Simulation summary

K2P3 (Fmmm), neutral P self-interstitial, 30-atom simulation cell, P-rich chemical potentials / PET-OMat-S (machine-learned potential) / defect formation enthalpy ΔH_f: 0.8 eV
NbRu6Ta2Ti3 (I4mm), neutral Ti vacancy defect (site 3 of 3), 24-atom supercell, referenced to the pure elements / r2SCAN / defect formation enthalpy ΔH_f: 1.9 eV
YbPd2Si2 (I4/mmm), neutral Si vacancy, 25-atom cell, from the pure elements / PET-OMat-S (machine-learned potential) / defect formation enthalpy ΔH_f: 2.0 eV
ordered Sn0.125Ge0.875 (C2/m), neutral Ge vacancy defect (site 2 of 5), 32-atom simulation cell, Ge-rich chemical potentials / PBEsol / defect formation enthalpy ΔH_f: 1.7 eV
Zr3Ta3Al2C4 (P3m1), neutral Ta vacancy (site 1 of 3), 36-atom cell, from the pure elements / MACE-MPA-0 (machine-learned potential) / defect formation enthalpy ΔH_f: 4.2 eV
TiSn3S4Te4 (Cm), neutral S vacancy (site 3 of 3), 24-atom cell, from the pure elements / HSE06 (remark: doubtful: it includes the strain energy of another functional's geometry) / defect formation enthalpy ΔH_f: 0.0 eV
KLuO2 (R-3m), neutral O vacancy, 28-atom cell, from the pure elements / PBEsol / defect formation enthalpy ΔH_f: 6.7 eV
Sc2Pt4ZnSi3 (P-4m2), neutral Pt interstitial, 30-atom cell, from the pure elements / HSE06 (remark: doubtful: it includes the strain energy of another functional's geometry) / defect formation enthalpy ΔH_f: 0.0 eV